Q: What does GGA-PBEsol give for a neutral Hf vacancy (next to 5 Ge, 5 Hf and 5 Ti) in Hf5Ti5Ge6 (Amm2) (32-atom cell, from the pure elements)?
A: The formation energy is 3.34 eV.

Q: What does HSE06 hybrid DFT give for a neutral sulfur-site vacancy in Cu3AsS4 (P-43m) (32-atom cell, from the pure elements) (remark: doubtful: it includes the strain energy of another functional's geometry)?
A: The formation energy is 0.62 eV.

Task: estimate the HSE06 hybrid DFT result for a neutral carbon antisite on the silicon site (3-fold site) in GeSi4C5 (C2) (40-atom cell, from the pure elements) (remark: doubtful: it includes the strain energy of another functional's geometry).
Answer: formation energy 2.86 eV

Q: What does HSE06 hybrid DFT give for a neutral native yttrium interstitial in Y4Sb3S (Cmmm) (32-atom cell, from the pure elements) (remark: doubtful: it includes the strain energy of another functional's geometry)?
A: The formation energy is 3.36 eV.

Task: estimate the r²SCAN+SOC result for neutral hydrogen in an interstitial position in YAg6Al4 (P-6m2) (33-atom cell, from the pure elements) (remark: doubtful: it includes the strain energy of another functional's geometry).
Answer: formation energy 0.48 eV

Task: estimate the r2SCAN meta-GGA result for a neutral indium-site vacancy in BaPt4In (F-43m) (24-atom cell, from the pure elements).
Answer: formation energy 0.73 eV

Q: What does GGA-PBEsol give for a neutral gallium-site vacancy in Rh5Ga2Ge (Pbam) (32-atom cell, from the pure elements)?
A: The formation energy is 3.42 eV.

Task: estimate the HSE06 hybrid DFT result for a neutral gallium antisite on the arsenic site (site 3 of 4) in InGa5P2As4 (Pmm2) (24-atom cell, from the pure elements) (remark: doubtful: it includes the strain energy of another functional's geometry).
Answer: formation energy 2.07 eV

Q: What does PET-MAD-S 1.6 (machine-learned potential) give for a neutral copper-site vacancy in AgCu4Sn (F-43m) (24-atom cell, from the pure elements)?
A: The formation energy is 0.82 eV.

Task: estimate the HSE06 hybrid DFT result for a neutral phosphorus-site vacancy in RbPS3 (Immm) (40-atom cell, from the pure elements).
Answer: formation energy 2.23 eV

Task: estimate the PET-OMat-S (machine-learned potential) result for a neutral magnesium-site vacancy in MgAu5Cu4 (P4/mmm) (40-atom cell, from the pure elements).
Answer: formation energy 1.84 eV

Q: What does PET-MAD-S 1.6 (machine-learned potential) give for a neutral Mg vacancy (next to 4 Ga and 5 Mg) in BaMg3Ga2 (P-1) (36-atom cell, from the pure elements)?
A: The formation energy is 1.24 eV.

Q: What does r²SCAN+rVV10 give for a neutral native gold interstitial in Y2Pt3AuAl4 (P-4m2) (30-atom cell, from the pure elements) (remark: doubtful: a label or description may not fit the structure that was computed)?
A: The formation energy is 1.56 eV.

Q: What does DFT-LDA give for a neutral nickel antisite on the niobium site in NbNi2Al (P63/mmc) (32-atom cell, from the pure elements) (remark: doubtful: it includes the strain energy of another functional's geometry)?
A: The formation energy is 2.00 eV.

Q: What does r²SCAN+rVV10 give for a neutral hafnium antisite on the titanium site in Hf2TiN2O3 (Amm2) (48-atom cell, from the pure elements)?
A: The formation energy is -1.07 eV.

Q: What does PET-MAD-S 1.6 (machine-learned potential) give for a neutral molybdenum-site vacancy in Hf2MoGa5 (I4/mmm) (32-atom cell, from the pure elements)?
A: The formation energy is -0.04 eV.

Q: What does rVV10 give for a neutral native sulfur interstitial in TaW3S7Te (P3m1) (36-atom cell, from the pure elements) (remark: doubtful: the cells may differ in a second way, such as a distortion that only some of them made, so their differences needn't come from the stated change)?
A: The formation energy is -0.11 eV.

Task: estimate the HSE06 hybrid DFT result for a neutral F interstitial in Cd6SSe3Te2 (Cm) (24-atom cell, from the pure elements) (remark: doubtful: it includes the strain energy of another functional's geometry).
Answer: formation energy -1.27 eV

Q: What does HSE06 hybrid DFT give for a neutral Cu vacancy in Y3PdCu2 (P4/mmm) (24-atom cell, from the pure elements) (remark: doubtful: it includes the strain energy of another functional's geometry)?
A: The formation energy is 1.11 eV.

Q: What does PET-MAD-S 1.6 (machine-learned potential) give for a neutral Ga-on-La antisite in La2YGaN (P4/mmm) (30-atom cell, from the pure elements) (remark: doubtful: the cell's symmetry or starting geometry may have kept it from a lower structure)?
A: The formation energy is 1.31 eV.

Task: estimate the HSE06 hybrid DFT result for a neutral ruthenium antisite on the tungsten site in Ti2WRu (P4/mmm) (32-atom cell, from the pure elements) (remark: doubtful: it includes the strain energy of another functional's geometry).
Answer: formation energy -2.06 eV

Q: What does r2SCAN meta-GGA give for a neutral gold-site vacancy (site 4 of 4) in Au8In3 (C2/m) (33-atom cell, In-rich)?
A: The formation energy is -0.14 eV.

Task: estimate the HSE06 hybrid DFT result for a neutral rhodium antisite on the tantalum site (next to 8 Rh and 4 Ta) in Ta3IrRh2 (P4/mmm) (24-atom cell, from the pure elements) (remark: doubtful: it includes the strain energy of another functional's geometry).
Answer: formation energy -0.27 eV

Task: estimate the vdW-DF-cx result for a neutral native nickel interstitial in Ni5GaSe8 (I-4m2) (28-atom cell, from the pure elements) (remark: doubtful: it includes the strain energy of another functional's geometry).
Answer: formation energy 0.42 eV

Task: estimate the PET-OMat-S (machine-learned potential) result for a neutral Sn vacancy (site 3 of 3) in Sr2Ag3AlSn4 (P-4m2) (30-atom cell, from the pure elements).
Answer: formation energy 1.24 eV

Task: estimate the optB88-vdW result for a neutral sulfur antisite on the selenium site (site 2 of 7) in Ti2Pt2SSe7 (P3m1) (36-atom cell, from the pure elements) (remark: doubtful: it includes the strain energy of another functional's geometry).
Answer: formation energy -0.51 eV

Task: estimate the OFR2 result for a neutral Pd-on-Ga antisite (4-fold site) in SrPdAuGa2 (Cmme) (30-atom cell, from the pure elements) (remark: doubtful: it includes the strain energy of another functional's geometry).
Answer: formation energy 0.17 eV

Task: estimate the MACE-MPA-0 (machine-learned potential) result for a neutral calcium-site vacancy in CaAl2As2 (R-3m) (65-atom cell, from the pure elements).
Answer: formation energy 2.21 eV

Task: estimate the r2SCAN meta-GGA result for a neutral oxygen-site vacancy (site 4 of 4) in HfTiSi2O8 (P3) (36-atom cell, from the pure elements).
Answer: formation energy 5.95 eV

Task: estimate the r2SCAN meta-GGA result for a neutral native yttrium interstitial in SrY2Al9 (R-3m) (48-atom cell, from the pure elements).
Answer: formation energy 3.02 eV

Task: estimate the GGA-PBEsol result for a neutral sulfur-site vacancy in V2CS (R-3m) (28-atom cell, from the pure elements).
Answer: formation energy 2.26 eV

Q: What does HSE06 hybrid DFT give for neutral krypton in an interstitial position in Zr2CuAs4 (P-4m2) (28-atom cell, from the pure elements) (remark: doubtful: it includes the strain energy of another functional's geometry)?
A: The formation energy is 6.38 eV.